Computed values

r2SCAN+SOC predicts that Au₅Ag₄Sb (P3m1) has a computed band gap of 0.00 eV.
mTASK predicts that RbScS₂ (P6₃/mmc) has a computed band gap of 3.30 eV.